Calculated properties

## tetragonal NbCuSi (I4/mmm)
DFT-r2SCAN results
imaginary part of the interband dielectric function at 3 eV: 17
imaginary part of the interband dielectric function at 5 eV: 9.8

## rhombohedral In3Ga2F9 (R-3c)
DFT-r2SCAN results
magnitude of the Ga quadrupole coupling constant: 6.08 MHz
max. NQR freq. (Ga): 3.04 MHz

## rhombohedral Sc2MgPd4Ga (R-3m)
DFT-r2SCAN results
mean Sc Bader volume: 10.2 Å3
mean Mg Bader volume: 5.7 Å3
mean Pd Bader volume: 22.5 Å3
mean Ga Bader volume: 14.8 Å3

## Na3PbIn3O8 (R-3m)
DFT-r2SCAN results
conduction-band density-of-states effective mass: 0.34 m_0
electron effective density of states (Nc) at 300 K: 4.9e+18 cm^-3
CB1–CB2 separation: 2.63 eV
hole effective mass: 3.6 m_0
mdh*: 9.6 m_0
effective density of states in the valence band at 300 K: 7.5e+20 cm^-3

## cubic HfTiCoRh (F-43m)
DFT-r2SCAN results
NN Hf–Co separation: 2.72 Å
NN Hf–Rh separation: 2.72 Å
NN Ti–Co separation: 2.72 Å

## Zr6CrTe2 (P-62m)
DFT-r2SCAN results
elastic constant C11: 178 GPa
elastic constant C12: 90.6 GPa
elastic constant C13: 78.5 GPa
elastic constant C33: 129 GPa
elastic constant C44: 69.0 GPa

## Ca2Rh3Al9 (Cmcm)
DFT-r2SCAN results
Ca 3d partial density of states at the Fermi level per eV per Ca atom: 0.42
Rh 4d partial density of states at the Fermi level per eV per Rh atom: 0.31
Al 3p partial density of states at the Fermi level per eV per Al atom: 0.29

## tetragonal SrCa2AgN (P4/mmm)
r2SCAN+rVV10 results
σ_abs/V for a small spherical nanoparticle in water at λ = 400–700 nm: 16 μm²/μm³
σ_abs/V for a small spherical nanoparticle in water at λ = 700–1350 nm: 25 μm²/μm³